Calculated properties

## PtZnIn (space group F4̄3m, No. 216)
r²SCAN results
R(450 nm): 60 %
R(550 nm): 79 %
R(633 nm): 86 %
R(650 nm): 86 %

## Y₄Pd₂InGe₄ (space group C2/m, No. 12)
r²SCAN results
R(450 nm): 48 %
R(550 nm): 51 %
R(633 nm): 53 %
R(650 nm): 53 %

## Ti₄PdCu (space group Cmmm, No. 65)
r²SCAN results
R(450 nm): 60 %
R(550 nm): 63 %
R(633 nm): 61 %
R(650 nm): 62 %

## HfAgAu₆ (space group C2/m, No. 12)
r²SCAN results
R(450 nm): 52 %
R(550 nm): 52 %
R(633 nm): 56 %
R(650 nm): 56 %

## Ti2Au8Zn (space group C2/m)
r²SCAN results
R(450 nm): 54 %
R(550 nm): 50 %
R(633 nm): 51 %
R(650 nm): 52 %

## La₂Ru₃ (space group Fdd2, No. 43)
r²SCAN results
R(450 nm): 58 %
R(550 nm): 59 %
R(633 nm): 59 %
R(650 nm): 59 %

## Ti₂MnFePt₂Ga₂ (space group P4̄m2, No. 115)
r²SCAN results
R(450 nm): 50 %
R(550 nm): 50 %
R(633 nm): 50 %
R(650 nm): 50 %

## TaCoRhCu (space group Pmmm, No. 47)
r²SCAN results
R(450 nm): 61 %
R(550 nm): 60 %
R(633 nm): 62 %
R(650 nm): 61 %

## Lu2HfIr3 (space group P4/mmm)
r²SCAN results
R(450 nm): 36 %
R(550 nm): 47 %
R(633 nm): 58 %
R(650 nm): 60 %

## CuMn₄S₈ (space group F4̄3m, No. 216)
r²SCAN results
R(450 nm): 39 %
R(550 nm): 41 %
R(633 nm): 39 %
R(650 nm): 38 %

## Ca₂RuPt₃Ge₄ (space group P4̄m2, No. 115)
r²SCAN results
R(450 nm): 50 %
R(550 nm): 59 %
R(633 nm): 58 %
R(650 nm): 58 %

## BaPt₄In₆ (space group P6̄m2, No. 187)
r²SCAN results
R(450 nm): 46 %
R(550 nm): 64 %
R(633 nm): 68 %
R(650 nm): 69 %

## Ba₂Bi₃Sb₂ (space group C2/m, No. 12)
r2SCAN+rVV10 results
R(450 nm): 52 %
R(550 nm): 54 %
R(633 nm): 54 %
R(650 nm): 54 %

## GdNiAl2 (space group Cmcm)
r²SCAN results
R(450 nm): 50 %
R(550 nm): 54 %
R(633 nm): 54 %
R(650 nm): 54 %

## LaZn₂GaGe (space group P4/nmm, No. 129)
r²SCAN results
R(450 nm): 56 %
R(550 nm): 56 %
R(633 nm): 56 %
R(650 nm): 55 %

## PdAu₂Ga₃ (space group Pmc2₁, No. 26)
r²SCAN results
R(450 nm): 67 %
R(550 nm): 68 %
R(633 nm): 66 %
R(650 nm): 65 %

## La₂Ir₄SnAs₃ (space group P4̄m2, No. 115)
r²SCAN results
R(450 nm): 44 %
R(550 nm): 42 %
R(633 nm): 48 %
R(650 nm): 49 %

## MnFeIr6 (space group P4/mmm)
r²SCAN results
R(450 nm): 71 %
R(550 nm): 70 %
R(633 nm): 71 %
R(650 nm): 71 %

## Ni₂InTe₃ (space group P3̄m1, No. 164)
r2SCAN+rVV10 results
R(450 nm): 50 %
R(550 nm): 58 %
R(633 nm): 61 %
R(650 nm): 61 %

## TaPd₁₄Cu (space group P4/mmm, No. 123)
r²SCAN results
R(450 nm): 61 %
R(550 nm): 64 %
R(633 nm): 67 %
R(650 nm): 67 %

## Cu₄Au₄Sn (space group I4/m, No. 87)
r²SCAN results
R(450 nm): 60 %
R(550 nm): 63 %
R(633 nm): 70 %
R(650 nm): 72 %

## Rh4Ge3P (space group Pm)
r²SCAN results
R(450 nm): 49 %
R(550 nm): 50 %
R(633 nm): 50 %
R(650 nm): 50 %

## Y3Cu2Sn4 (space group C2/m)
r²SCAN results
R(450 nm): 50 %
R(550 nm): 50 %
R(633 nm): 52 %
R(650 nm): 52 %

## La2Ru3B5 (space group C2)
r²SCAN results
R(450 nm): 44 %
R(550 nm): 46 %
R(633 nm): 46 %
R(650 nm): 47 %

## SrAg₅ (space group P6/mmm, No. 191)
r²SCAN results
R(450 nm): 76 %
R(550 nm): 81 %
R(633 nm): 83 %
R(650 nm): 83 %

## Ru₂Ir (space group C2/m, No. 12)
r²SCAN results
R(450 nm): 73 %
R(550 nm): 69 %
R(633 nm): 65 %
R(650 nm): 64 %

## Ti₃InAl₂ (space group P4/mmm, No. 123)
r²SCAN results
R(450 nm): 48 %
R(550 nm): 49 %
R(633 nm): 50 %
R(650 nm): 50 %

## Ca3ScHf2P6 (space group C2/m)
r²SCAN results
R(450 nm): 33 %
R(550 nm): 40 %
R(633 nm): 39 %
R(650 nm): 39 %

## YNi₂Sn (space group Fm3̄m, No. 225)
r²SCAN results
R(450 nm): 38 %
R(550 nm): 46 %
R(633 nm): 57 %
R(650 nm): 58 %

## Hf4SnSiC2 (space group P-6m2)
r²SCAN results
R(450 nm): 49 %
R(550 nm): 47 %
R(633 nm): 48 %
R(650 nm): 49 %

## MgAu₂Zn₃ (space group Immm, No. 71)
r²SCAN results
R(450 nm): 70 %
R(550 nm): 75 %
R(633 nm): 71 %
R(650 nm): 71 %

## SrMg₄In (space group Pmma, No. 51)
r²SCAN results
R(450 nm): 78 %
R(550 nm): 74 %
R(633 nm): 73 %
R(650 nm): 72 %